amorphous InGaZnO4 of low density (5.53 g/cm³), In atom (bonded to 5 O; 3.62 Å from the defect) at interstitial H (charge +1; as a hydroxyl; nearest metals In at 2.7 Å, In at 2.7 Å, Ga at 2.9 Å, In at 3.6 Å and Ga at 4.0 Å); DFT (r2SCAN) (remark: not checked against measurements; a learned potential made the glass; without the cell's charged background, about 0.2 eV higher per unit of positive charge; with the core hole its sign may differ); initial-state ΔBE(In 1s) vs. the In mean in the defect-free film: -0.29 eV; ΔE_B(In 1s, initial state) with respect to the same site in the defect-free cell: -0.03 eV